DFT results

## ordered MgSe₀.₅S₀.₅ [Pmc2₁]
AM05 results
mean electron mass: 0.23 electron masses